| crystal | symmetry | case | functional | remark | formation energy [eV] |
|---|---|---|---|---|---|
| Ba7 O1 Sb4 | C2/m | neutral barium vacancy (site 4 of 4), 36-atom supercell, referenced to the pure elements | r2SCAN+rVV10 | doubtful: it includes the strain energy of another functional's geometry | 3.6 |
| Mo6 Ta1 W5 | Immm | neutral tungsten-on-molybdenum antisite defect (next to 2 Ta and 6 W), 24-atom supercell, referenced to the pure elements | rev-vdW-DF2 | doubtful: it includes the strain energy of another functional's geometry | 0.0 |
| As2 Cd1 Sr2 | Cmc21 | neutral strontium vacancy (5-fold site), 30-atom supercell, referenced to the pure elements | DFT-HSE06 | doubtful: it includes the strain energy of another functional's geometry | 5.1 |
| C4 Cu1 N4 Ni1 | - | neutral carbon vacancy in a sheet, 20-atom supercell, referenced to the pure elements | optB88-vdW | doubtful: it includes the strain energy of another functional's geometry | 2.3 |
| Ti5Te8 | C2/m | neutral Ti vacancy (7-fold site), 26-atom cell, Te-rich | r2SCAN+SOC | doubtful: it includes the strain energy of another functional's geometry | -0.1 |
| Se5 Te2 Zn7 | R3m | neutral selenium interstitial, 42-atom supercell, referenced to the pure elements | DFT-PBEsol | - | 1.8 |
| Ca2AgGa3Al4 | P-4m2 | neutral Al interstitial, 30-atom cell, from the pure elements | DFT-r2SCAN | doubtful | 2.0 |
| Cu12 Sr1 | C2/m | neutral copper vacancy (12-fold site), 26-atom supercell, Cu-rich conditions | DFT-PBEsol | - | 1.0 |
| ordered Hf0.5Ti0.5Al | P4/mmm | neutral aluminum-on-titanium antisite defect, 32-atom supercell, referenced to the pure elements | DFT-HSE06 | doubtful: it includes the strain energy of another functional's geometry | -0.1 |
| Ta4WC2N3 | Cm | neutral N vacancy (site 2 of 3), 30-atom cell, from the pure elements | DFT-HSE06 | doubtful: it includes the strain energy of another functional's geometry | 3.8 |
| YSAG (Y3Sc2Al3O12) | - | neutral scandium-on-aluminum antisite defect, 80-atom supercell, referenced to the pure elements | DFT-r2SCAN | - | -0.4 |
| Cr3 S8 Ta1 | R-3m | neutral sulfur vacancy (next to 3 Cr), 24-atom supercell, referenced to the pure elements | AM05 | doubtful: it includes the strain energy of another functional's geometry | 1.1 |
| TiPt2Ga | Pmmn | neutral Ga-on-Ti antisite, 32-atom cell, from the pure elements | r2SCAN+SOC | doubtful: it includes the strain energy of another functional's geometry | 1.8 |
| B3 Cs1 H3 | Fm-3m | neutral hydrogen vacancy, 28-atom supercell, referenced to the pure elements | MACE-MPA-0 (machine-learned potential) | - | 1.8 |
| Pt2 S2 Se4 Ti1 | P-3m1 | neutral sulfur vacancy, 36-atom supercell, referenced to the pure elements | DFT-r2SCAN | doubtful: it includes the strain energy of another functional's geometry | 2.4 |
| Cd3 Mg2 Se2 Te3 | Cm | neutral magnesium vacancy (next to 3 Se and 1 Te), 30-atom supercell, referenced to the pure elements | DFT-PBEsol | - | 4.1 |
| Au1 Cd1 Cs1 Se2 | C2/m | neutral gold vacancy, 30-atom supercell, referenced to the pure elements | DFT-HSE06 | doubtful: it includes the strain energy of another functional's geometry | 1.7 |
| Ni2 Sc1 Zn1 | P4/mmm | neutral nickel vacancy, 32-atom supercell, referenced to the pure elements | DFT-PBEsol | - | 1.2 |
| Al2 Ti1 | I4/mmm | neutral aluminum vacancy, 27-atom supercell, Ti-rich conditions | MACE-MPA-0 (machine-learned potential) | doubtful: it relaxed to a cell whose proportions differ from the given one's by over 8% | 1.1 |
| Ni3 Pd1 Sn4 Sr2 | P-4m2 | neutral tin interstitial, 30-atom supercell, referenced to the pure elements | PET-MAD-S 1.6 (machine-learned potential) | - | 1.8 |
| Mo1 N7 Ti4 Zr2 | P-1 | neutral nitrogen vacancy (next to 1 Mo, 4 Ti and 1 Zr), 42-atom supercell, referenced to the pure elements | DFT-PBEsol | - | 2.5 |
| Co5 Fe11 | P4/mmm | neutral iron vacancy (site 1 of 4), 32-atom supercell, Fe-rich conditions | r2SCAN+rVV10 | doubtful: it includes the strain energy of another functional's geometry | 2.1 |
| NiPt | P2/m | neutral Pt-on-Ni antisite (next to 6 Ni and 6 Pt), 36-atom cell, Ni-rich | DFT-PBEsol | - | 0.1 |
| ordered Ag3In0.5Al0.5 | R-3 | neutral indium vacancy, 32-atom supercell, referenced to the pure elements | r2SCAN+SOC | doubtful | 1.2 |
| Ag16 Ca6 N1 | Im-3m | neutral silver interstitial, 46-atom supercell, referenced to the pure elements | vdW-DF-cx | doubtful: it includes the strain energy of another functional's geometry | 1.7 |
| Br1 H2 I3 Y2 | P3m1 | neutral argon interstitial defect, 32-atom supercell, referenced to the pure elements | PET-OMat-S (machine-learned potential) | doubtful: it includes the strain energy of another functional's geometry | 1.9 |
| Ca5Pd2Ge | Fmmm | neutral Pd vacancy (site 2 of 2), 32-atom cell, from the pure elements | DFT-HSE06 | doubtful: it includes the strain energy of another functional's geometry | 2.0 |
| Bi1 C2 Ge1 Ti4 | P-6m2 | neutral titanium-on-bismuth antisite defect, 32-atom supercell, referenced to the pure elements | DFT-HSE06 | doubtful: it includes the strain energy of another functional's geometry | -0.5 |
| C3 Nb1 Ta2 Ti1 | R3m | neutral tantalum-on-niobium antisite defect, 28-atom supercell, referenced to the pure elements | mBEEF | doubtful: it includes the strain energy of another functional's geometry | 0.1 |
| Nb2 Pt3 S8 Se2 | P-3m1 | neutral platinum vacancy (next to 6 Se), 45-atom supercell, referenced to the pure elements | rMS-RPBEl | doubtful: it includes the strain energy of another functional's geometry | 2.6 |
| Nb4Co5Sb5 | I-4 | neutral Sb vacancy (4-fold site), 28-atom cell, from the pure elements | MACE-MPA-0+D3(BJ) (machine-learned potential) | - | 4.5 |
| Ca1 La1 Pt4 Sn2 | P-6m2 | neutral calcium interstitial, 32-atom supercell, referenced to the pure elements | DFT-PBEsol | - | 0.5 |